An In atom (with a share of the trapped electrons; neighbours O at 2.12, 2.18, 2.18, 2.30 and 2.45 Å; nearest metal Ga at 3.12 Å; 2.07 Å from the defect) at an O vacancy (charge 0; the missing O was bonded to 2 In and 1 Ga; nearest metals In at 1.9 Å, In at 2.1 Å, Ga at 2.1 Å, In at 3.4 Å and In at 3.5 Å) in amorphous InGaO_x (In/Ga = 3/1) was studied in DFT-r2SCAN (remark: a learned potential made the glass; it may ionize in a larger cell), where its change in atomic-sphere s occupancy Δn_s (same atom, with the defect minus without) equals 0.06.
A Ti–vacancy defect pair (TiMg–VO) in magnesium oxide (MgO) (Fm-3m) (charge -1, spin 3/2, about C4v symmetry, nucleus: Mg with 5 O at 2.11 to 2.15 Å, 2.81 Å from the atom with the most spin, mean of 4 alike) was studied in r2SCAN on HSE06 geometries (remark: the isotropic part lacks core polarization), where its ²⁵Mg isotropic hyperfine coupling constant equals -7.89 MHz and its anisotropic ²⁵Mg hyperfine coupling constant b (A∥ = a + 2b) equals -0.72 MHz.
Within HSE06 + transition-state theory with r2SCAN prefactors, H at an interstitial site in amorphous In-Ga oxide (In:Ga = 1:2 at. ratio) (number of atoms: 180, sample index: 8) (remark: a learned potential made the glass; the activation energy is too high, to judge by measurements) is found to have a log D (base 10, D in cm²/s) for the +1 charge state at 100 °C of -22.0, a log D (base 10, D in cm²/s) for the +1 charge state at 200 °C of -17.5, a log D (base 10, D in cm²/s) for the +1 charge state at 300 °C of -14.6 and a log D (base 10, D in cm²/s) for the +1 charge state at 400 °C of -12.6.
A Zr–vacancy defect pair (ZrLa–VO) in hexagonal lanthanum oxide (charge +2, spin 1/2, on the O site with 4 La at a mean 2.39 Å, about C3v symmetry, nucleus: La with 6 O at 2.36 to 2.65 Å, with the most spin, mean of 3 alike) was studied in DFT-HSE06 (remark: hardly checked against measurements for such a metal; the orbital term is left out, and may be large; the isotropic part lacks core polarization), where its smallest-magnitude principal value of the HFC tensor A(¹³⁹La) equals 208 MHz, its intermediate-magnitude principal value of the ¹³⁹La hyperfine tensor equals 209 MHz and its ¹³⁹La A-tensor principal component (largest in magnitude) equals 285 MHz.
Within DFT-r2SCAN, an O atom (bonded to 3 Ga; 3.88 Å from the defect) at interstitial H (charge -1; as a hydroxyl; nearest metals Ga at 2.4 Å, In at 2.6 Å, Ga at 2.7 Å, Ga at 2.9 Å and Ga at 2.9 Å) in amorphous In-Ga oxide (In:Ga = 1:5) (remark: such values missed their lab check; a learned potential made the glass; metals trap two of the electrons, and in HSE06 such forms are almost never as stable as charge +1) is found to have a nuclear quadrupole coupling constant C_Q of ¹⁷O of 6.28 MHz and an EFG asymmetry parameter η of 0.38.
Within DFT-r2SCAN, cadmium selenide (CdSe) (P63mc) (wurtzite phase, under uniaxial tensile stress in the [10-10] direction) is found to have a deformation energy ΔE at 22.5% strain in tension of 166.7 meV atom⁻¹.
Within r2SCAN+rVV10, Zn_3 on monolayer h-BN (lowest in energy among the flat-lying isomers) is found to have a min. d(Zn–Zn), intracluster of 2.70 Å, a distance to the nearest surface B atom of 3.48 Å, a total Bader charge of the cluster of 0.05 e, a cluster net spin magnetic moment from Hirshfeld analysis of 0.0 Bohr magnetons and a cluster adhesion energy referenced to the unrelaxed gas-phase cluster in its supported shape (positive means bound) of 0.47 eV.
Within optB88-vdW//rev-vdW-DF2, the reaction Rh(cod)(Cp)* → Rh(Cp)* + cod* on Rh(111) precovered with 10.2 H per nm² (1.57 nm² cell, cod: 1,5-cyclooctadiene) (remark: the same calculation in rev-vdW-DF2 missed its lab check on clean surfaces' barriers; DFT didn't follow the whole path; the clean surface's value is doubtful) is found to have a transition-state energy relative to that on the clean surface, both referenced to the gas phase of 0.08 eV.
Within r2SCAN+rVV10, an O vacancy near the interface of HfO2/SiO2 on Si(110) (0.5 Å into the amorphous SiO2 from interface 1, the upper (110) face of Si against SiO2, total charge 0, reaction: Si-Si + HF → Si-F + H-Si) (remark: one path at one site in one model; not checked against measurements) is found to have an E_a,fwd of 0.22 eV, a reverse activation energy of 2.53 eV and a reaction energy, ΔE of -2.30 eV.
An In atom (bonded to 6 O; 3.23 Å from the defect) at an O vacancy with one H 3.6 Å away (charge -1; as H on metal; the missing O was bonded to 3 In and 1 Zn; the metals nearest to the vacant site are In at 1.7 Å, In at 2.0 Å, In at 2.3 Å, In at 3.5 Å and In at 3.9 Å) in amorphous InGaZnO_x (In/Ga/Zn molar ratio 10/1/1) was studied in DFT-r2SCAN (remark: not checked against measurements; a learned potential made the glass; it may ionize in a larger cell; metals trap two of the electrons, and in HSE06 such forms are almost never as stable as charge +1; without the cell's charged background, about 0.2 eV higher per unit of positive charge; with the core hole its sign may differ), where its initial-state In 1s binding energy relative to the average for indium in the defect-free film equals -0.19 eV and its defect-induced initial-state shift in the In 1s binding energy of the same atom equals -0.02 eV.
oxygen vacancy (V_O) close to the interface between amorphous HfO2 and amorphous SiO2 (2.9 Å into the amorphous HfO2 from interface 2, total charge +1, reaction: H in the O vacancy → the vacancy + H on a nearby anion) was studied in HISS + transition-state theory with a kT/h prefactor (remark: one path at one site in one model; not checked against measurements), where its log10 k_f (k_f in s⁻¹, ZPE-corrected) at 125 °C equals -31.6 and its log10 k_f (k_f in s⁻¹, ZPE-corrected) at 400 °C equals -13.2.
Within PBEsol (partly with r2SCAN force constants) + T-matrix and Boltzmann transport, a Ta dopant on a Ga site (TaGa) in zinc-blende gallium antimonide (F-43m) (neutral charge state, spin moment 2 μ_B, defect density 1×10²⁰ cm⁻³) (remark: the same calculation in r2SCAN missed its lab check; leaves out scattering by the defect's spin or reorientation; the host's gap nearly or wholly closes in this functional; sensitive to a small gap between the defect's levels) is found to have a 300 K lattice thermal conductivity with phonon MFPs boundary-limited to 20 nm of 3.09 W m-1 K-1, a 300 K lattice thermal conductivity with phonon MFPs boundary-limited to 100 nm of 5.62 W m-1 K-1 and a 300 K lattice thermal conductivity with phonon MFPs boundary-limited to 1000 nm of 9.41 W m-1 K-1.
the vapor-phase silylation Pt(CH3)2(1,5-cod) + SiH2Cl2 → Pt(SiHCl2)(CH3)(1,5-cod) + CH4 (cod: 1,5-cyclooctadiene) was studied in transition-state theory with Eckart tunneling on ωB97M-V//ωB97X-D3(BJ) (remark: not checked against measurements), where its log10 per-collision reaction probability (HPL, 100 °C) equals -13.1, its log10 per-collision reaction probability (HPL, 200 °C) equals -11.7, its log10 per-collision reaction probability (HPL, 300 °C) equals -10.8 and its log10 per-collision reaction probability (HPL, 400 °C) equals -10.2.
Within DFT-HSE06, indium interstitial close to the amorphous Al2O3/amorphous InGa3Zn2O8 interface (5.7 Å into the amorphous InGa3Zn2O8 from interface 2, bonded to 6 O at charge +3, bonded to 1 In + 3 O at charge +1, Fermi level at the VBM of amorphous InGa3Zn2O8, against tetragonal In) (remark: one site in one model; a hybrid's energy for a metal is a doubtful reference; not checked against measurements) is found to have an E^f (q = +2) of -4.32 eV and an E^f (q = +1) of -1.85 eV.
A Ga atom (bonded to 4 O; 3.90 Å from the defect) at an O vacancy holding one H (charge -1; as H on metal; the missing O was bonded to 1 Ga and 2 Zn; nearest metals Zn at 1.3 Å, Zn at 2.0 Å, Ga at 2.7 Å, Ga at 3.2 Å and Ga at 3.4 Å) in amorphous GaZnO_x (Ga/Zn = 1/2) was studied in LAK on r2SCAN geometries (remark: such values missed their lab check; a learned potential made the glass; metals trap two of the electrons, and in HSE06 such forms are almost never as stable as charge +1), where its C_Q(⁷¹Ga) equals 10.3 MHz.
Within HSE06 on r2SCAN geometries, an O atom (bonded to 1 Ga and 2 Zn; 3.21 Å from the defect) at an O vacancy holding one H (charge +1; as H on metal; the missing O was bonded to 2 Ga and 1 Zn; nearest metals Ga at 1.8 Å, Zn at 2.2 Å, Ga at 2.9 Å, Zn at 3.1 Å and Zn at 3.2 Å) in amorphous In-Ga-Zn oxide (In:Ga:Zn = 1:1:2) (remark: such values missed their lab check; a learned potential made the glass; includes a lasting rearrangement of the glass) is found to have a nuclear quadrupole coupling constant C_Q of ¹⁷O of 4.80 MHz.
Within r2SCAN ΔSCF, an In atom (with a share of the trapped electrons; neighbours O at 2.09, 2.16 and 2.17 Å; nearest metal In at 2.82 Å; 1.73 Å from the defect) at an O vacancy holding one H (charge -1; as H on metal; the missing O was bonded to 2 In and 2 Zn; nearest metals In at 1.7 Å, In at 2.1 Å, Zn at 2.3 Å, Zn at 2.3 Å and In at 3.2 Å) in amorphous InGaZnO_x (In/Ga/Zn molar ratio 4/2/3) (remark: not checked against measurements; a learned potential made the glass; metals trap two of the electrons, and in HSE06 such forms are almost never as stable as charge +1; without the cell's charged background, about 0.2 eV higher per unit of positive charge) is found to have an indium 3d core-level binding energy minus its mean value in the film without defects of -0.26 eV.
Within HSE06 on r2SCAN geometries, a Zn atom (bonded to 5 O and 1 H; to 5 O without the defect; 2.07 Å from the defect) at an O vacancy holding two H (charge +2; as one H on metal and a hydroxyl; the missing O was bonded to 2 Ga and 2 Zn; nearest metals Zn at 1.5 Å, Ga at 1.9 Å, Zn at 2.2 Å, Ga at 2.3 Å and Ga at 3.3 Å) in amorphous In-Ga-Zn oxide (In:Ga:Zn = 1:3:2) (remark: such values missed their lab check; a learned potential made the glass) is found to have a ⁶⁷Zn NQCC (C_Q) of 18.8 MHz.
Within HSE06 on r2SCAN geometries, an O atom (neighbours In at 2.18 Å (which has 5 O), In at 2.26 Å (5 O), In at 2.31 Å (6 O), In at 2.35 Å (5 O); 2.15 Å from the defect) at an O vacancy (charge +2; the missing O was bonded to 2 In and 1 Zn; nearest metals Zn at 1.9 Å, In at 1.9 Å, In at 2.3 Å, In at 3.1 Å and In at 3.2 Å) in amorphous InGaZnO_x (In/Ga/Zn molar ratio 4/1/1) (remark: such values missed their lab check; a learned potential made the glass) is found to have a nuclear quadrupole coupling constant C_Q of ¹⁷O of 2.35 MHz and an EFG asymmetry parameter η of 0.33.
Cl diffusion along the coincidence interface of Rh(111) with Ti-terminated TiN(111) (matched at 16:13 surface cells, rotated by 13.9°, TiN strained by -0.4% and -0.4%) was studied in RPBE (remark: the same calculation in r2SCAN missed its lab check; an idealized interface), where its E_seg relative to the most stable bulk Rh site (negative = bound) equals -0.91 eV.
NO/NiAl(100) adlayer system with Al termination (in-plane cell area 1.0 nm²) was studied in rev-vdW-DF2 (remark: at best metastable in rev-vdW-DF2; lies above a mixture of thinner and denser layers in rev-vdW-DF2), where its work function of the adsorbate-covered surface at 10.0 per nm² equals 5.48 eV and its mean net charge per adsorbate from Bader analysis, coverage 10.0 per nm² equals -2.28 e.
Within DFT-HSE06, an oxygen divacancy (VO–VO) in ordered Hf0.5Zr0.5O2 (Pc) (O sites coordinated by 2 Hf + 1 Zr (mean bond 2.11 Å) and by 2 Hf + 2 Zr (mean bond 2.19 Å), magnetic moment 0 μB for q = +2 and 1 μB for q = +1) (remark: from an extrapolated curve; such barriers missed their lab check, and real ones can be far lower) is found to have a classical electron-capture energy barrier from the crossing of the configuration-coordinate curves, initial charge +2 of 0.09 eV.
An ordered monolayer of the thiol C18H38S (R-SH → RS* + ½ H2, R = octadecyl) on unfunctionalized ZrN(100) (grafting density 3.18 molecules/nm², 1 per simulation cell) was studied in BEEF-vdW on rev-vdW-DF2 geometries (remark: this kind of calculation missed its lab check; such changes were mostly too negative), where its ΔΦ equals 0.89 eV.
The reaction Si-O + HBr → Si-Br + H-O of one molecule with one Si-O bond in fluorosilicate glass (SiOF) with 7% F (modelled as Si36F8O68) (at one 1.59 Å bond picked as typical, with the attacked Si bonded to 1 F and 3 O, and the leaving O to 2 Si at an angle of 153° to the bond, in the product) was studied in r2SCAN+rVV10 (remark: the glass is a bond-switching model; the attacked bond doesn't fully break), where its q_Bader(attacked Si) equals 3.16 e, its Bader charge on the leaving O atom equals -1.52 e, its Bader effective charge of the Br atom originating from the molecule equals -0.67 e and its AIM charge on the hydrogen atom being transferred equals 0.69 e.